{"formula": "Ti atom inserted into amorphous Al2O3", "case": "charge +1 e, most stable site in each amorphous cell, cell-averaged", "xc": "r2SCAN", "remark": "this method missed its lab check; a learned potential made the glass; charge or spin leaves the guest in some cells", "first-neighbour distance of the Ti atom [Å]": 2.04}
{"formula": "alpha-quartz SiO2", "sg": "P3221", "case": "N on O's site next to interstitial Li, net spin 1 μB at charge -1 and 0 μB at charge -2, in a metastable form at charge -1", "xc": "r2SCAN", "remark": "one charge is never the lowest (negative U); the pair isn't bound at some charges; one vibration describes it poorly; from an extrapolated curve; such barriers missed their lab check, and real ones can be far lower", "Marcus electron-capture barrier, q = -1 [eV]": 0.54, "Marcus activation energy for hole capture by the defect in charge state -2 [eV]": 0.65}
{"formula": "amorphous Al2O3 bearing F, in a rearranged configuration", "case": "one impact of a neutral 35 eV Ar atom, θi = 0°, b = 1.32 Å from F at +0.7 Å and 1.45 Å from Al at −0.5 Å relative to the top, T_slab = 0 K", "xc": "RPBE on r2SCAN geometries", "remark": "not checked against measurements; one trajectory, not a mean; a learned potential made the glass", "ΔE from the pre-impact slab and free projectile to the relaxed slab and everything that left it, at rest [eV]": 0.66}
{"formula": "ferroelectric orthorhombic hafnium dioxide", "case": "N incorporated on the O sublattice paired with Sr incorporated on the Hf sublattice, minimum-energy configuration at every charge state", "xc": "DD-r2SCAN", "remark": "not checked against measurements", "Ω_rel at q = 0 [Å3]": 15.9}
{"formula": "regular O site near the HfO2/Si(001) interface", "case": "0.0 Å into the Si from interface 1, the upper (001) face of Si against HfO2, total charge +1, reaction: H in a bond of the channel → H on the interface's O", "xc": "HISS", "remark": "one path at one site in one model; an end point may not be fully relaxed; the path dips below its start; the products have a lower arrangement; not checked against measurements", "reaction energy (negative = exothermic) [eV]": 0.94}
{"formula": "monoclinic ZrO2", "sg": "P21/c", "case": "Ni on Zr's site, charge +1, spin 1/2, about C1 symmetry, nucleus: Ni with 6 O at 1.84 to 2.05 Å, part of the defect, 1.93 Å from the atom with the most spin", "xc": "r2SCAN on HSE06 geometries", "remark": "transition-metal guests' couplings missed their lab check; a lower, rearranged state exists; much of the isotropic part may be the PAW potential's error; the orbital term is left out, and may be large", "⁶¹Ni isotropic hyperfine coupling constant a_iso [MHz]": 17.6}
{"formula": "4H-SiC", "sg": "P63mc", "case": "Mg on Si's site next to Si on C's site, on the quasi-cubic site of C and the quasi-cubic site of Si, net spin 0 μB at charge 0 and 1 μB at charge -1", "xc": "r2SCAN", "remark": "such values missed their lab check", "FWHM at 0 K of the luminescence from electron capture by a centre of charge 0 [eV]": 0.34, "PL band width W(0 K) for hole capture by the -1 state [eV]": 0.32}
{"formula": "the reaction SiH2I2* → SiHI2* + H* on Si-terminated PtSi(011) (axes b < a < c) precovered with 6.3 I per nm²", "case": "1.58 nm² cell", "xc": "rev-vdW-DF2", "remark": "this method missed its lab check on clean surfaces' barriers; it binds differently on the clean surface", "change in transition-state energy from the clean surface, with both energies relative to the gas [eV]": 1.67}
{"formula": "uncovered (010) surface of beta-phase Ga2O3", "case": "etch step CH2F2(g) → CH2F (on 1 O) + F (on 2 Ga), with the surface's O-Ga formed (CH2F2 breaking its C-F bond), 1.37 nm² slab model", "xc": "transition-state theory on RPBE//r2SCAN+rVV10", "remark": "not checked against measurements; the surface is metastable, as it has a lower form", "common logarithm of the rate in s⁻¹ per empty site for crossing the barrier from the gas at 1 Torr and 25 °C": -19.9, "common logarithm of the rate in s⁻¹ per empty site for crossing the barrier from the gas at 1 Torr and 250 °C": -10.9, "common logarithm of the rate in s⁻¹ per empty site for crossing the barrier from the gas at 1 Torr and 600 °C": -5.9}
{"formula": "1T-ZrSe2 (monolayer, free-standing), defect: In adatom", "xc": "HSE06", "remark": "a shallow level, mostly set by the cell's size; depends on the cell's size; such values missed their lab check", "(1+/0) defect level above the top of the valence band [eV]": 1.00, "(1+/0) defect level below the bottom of the conduction band [eV]": 0.21, "ε(+1/0) vs. vacuum [eV]": -5.18}
{"formula": "aluminium nitride", "case": "Hf incorporated on the Al sublattice paired with Zr incorporated on the Al sublattice, charge 0, spin 1, about Cs symmetry, nucleus: Hf with 5 N at 2.05 to 2.88 Å, part of the defect, 2.84 Å from the atom with the most spin", "xc": "r2SCAN on HSE06 geometries", "remark": "hardly checked against measurements for such a metal; the ground state is unsure; the orbital term is left out, and may be large; the isotropic part lacks core polarization", "¹⁷⁷Hf isotropic hyperfine parameter a_iso [MHz]": 18.9, "dipolar ¹⁷⁷Hf hyperfine coupling constant T (A∥ = a_iso + 2T) [MHz]": -5.74}
{"formula": "gaseous GaMe2(Me-amd)", "case": "name: (N,N'-dimethylacetamidinato)dimethylgallium", "xc": "binary-encounter-Bethe (BEB) theory on G0W0 levels//ωB97X-D3(BJ)", "remark": "not checked against measurements", "electron energy at the peak of the ionisation cross section [eV]": 74}